Computed values

GGA-PBE gives AlB₂Hf₂Rh₅ in No. 127 a ΔH_f of -0.88 eV per atom.
r²SCAN predicts that K2ZnS2 in Ibam has a ΔH_f of -1.27 eV per atom.